Computed values

* BaPbZr2O6 (R3): LDA (remark: doubtful: it includes the strain energy of another functional's geometry) E_mix (ref. PbZrO3 and BaZrO3, both R-3) -6.434 meV per atom